1. Mn2FeCo2Ni7 [P4mm], Re dopant on a Mn site (next to 12 Ni), 1/8 substitution: r2SCAN lattice constant a 3.518 Å, lattice constant c 10.82 Å, mean distance from the doped site to its 12 nearest neighbours 2.501 Å, change in volume per atom 0.348 %
2. ordered Hf0.6Zr0.4Se2, two-dimensional crystal: PBEsol electron affinity 5.13 eV
3. CsB2TaO6 [Pmn21], S dopant on an O site (site 1 of 4), 1/24 substitution: HSE06 lattice constant a 7.476 Å, lattice constant b 4.250 Å, lattice constant c 9.763 Å, mean distance from the doped site to its 2 nearest neighbours 2.445 Å, change in volume per atom 5.838 %
4. (1 1 0)-oriented Pb3Sn2SeTe4 surface [I4/mmm], thickness t = 12.6 Å: optPBE-vdW (remark: doubtful: it includes the strain energy of another functional's geometry) surface energy 0.29 J/m²
5. Ni8Ga2Sb, (001) film, about 11 Å thick (on the ordered crystal's own axes): vdW-DF3-opt2 work function 4.83 eV
6. Ta2AlRh5 [P4/mmm], well-separated dopants: AM05 (remark: doubtful: it includes the strain energy of another functional's geometry) interaction energy of the pair (negative for attraction) 0.778 eV
7. Ni2Sn3, slab model of the (0001) surface, around 12 angstroms thick, outermost tin swapped out for germanium: HSE06 calculated band gap 0.00 eV
8. Sn4Hg2Se3Te3 [Pm]: SCAN+rVV10 onset of strong absorption (10 per μm) 1.090 eV, reflectance at 589 nm 50.05 %, refractive index at 589 nm 3.682, extinction coefficient at 589 nm 2.750, refractive index at 193 nm 1.270, extinction coefficient at 193 nm 1.764